Computed values

Task: estimate the PBE result for Lu2GeSiO7 (Cm).
Answer: formation energy from the elements -2.97 eV/atom

Experiment gives OsSi (P213) a formation enthalpy of -65.2 kJ/mol, or -0.338 eV/atom (298 K).
Task: estimate the LAK result for FeSi-type OsSi (P213) (remark: doubtful: it includes the strain energy of another functional's geometry).
Answer: formation energy from the elements -0.36 eV/atom